{"compound": "O-vacancy defect near the interface of an amorphous SiO2 film on amorphous InGaZnO4 (model #2)", "system": "1.8 Å into the amorphous SiO2 from interface 1, total charge 0, reaction: Si-Si + a free H atom → Si• + H-Si, or a bridge of H", "method": "LC-ωPBE", "remark": "one path at one site in one model; may include a change elsewhere in the stack; not checked against measurements", "energy of the initial state relative to the neutral site alone and a free H atom [eV]": 0.18, "energy of the transition state relative to the neutral site alone and a free H atom [eV]": 0.25, "energy of the final state relative to the neutral site alone and a free H atom [eV]": -2.40}
{"compound": "O vacancy near the interface of orthorhombic Hf0.5Zr0.5O2(100) on amorphous SiO2", "system": "1.8 Å into the amorphous SiO2 from interface 1, total charge 0, reaction: Si-Si + a free H atom → Si• + H-Si, or a bridge of H", "method": "LC-ωPBE", "remark": "one path at one site in one model; an end point may not be fully relaxed; may include a change elsewhere in the stack; not checked against measurements", "energy of the initial state relative to the neutral site alone and a free H atom [eV]": 0.09, "energy of the transition state relative to the neutral site alone and a free H atom [eV]": 0.15}
{"compound": "regular silicon-oxygen bond near the interface of amorphous HfO2 on amorphous SiO2", "system": "1.3 Å into the amorphous SiO2 from interface 1, total charge 0, reaction: Si-O + a free H atom → Si• + H-O", "method": "r2SCAN", "remark": "one path at one site in one model; the bonds that change differ from those named; an end point may not be fully relaxed; not checked against measurements", "energy of the initial state relative to the neutral site alone and a free H atom [eV]": -0.04}
{"compound": "regular silicon-oxygen bond near the interface of amorphous La2O3 on amorphous SiO2", "system": "2.7 Å into the amorphous SiO2 from interface 1, total charge 0, reaction: Si-O + a free H atom → Si• + H-O", "method": "HSE06", "remark": "one path at one site in one model; an end point may not be fully relaxed; may include a change elsewhere in the stack; not checked against measurements", "energy of the initial state relative to the neutral site alone and a free H atom [eV]": 0.29}
{"compound": "O vacancy close to the Si(001)/Si4O5N2 interface", "system": "4.7 Å into the amorphous Si4O5N2 from interface 1, total charge 0, reaction: among the atoms of Si-Si + a free H atom, a step that forms Si-H", "method": "HISS", "remark": "one path at one site in one model; the start was held apart, and is no minimum; not checked against measurements", "energy of the initial state relative to the neutral site alone and a free H atom [eV]": 0.06}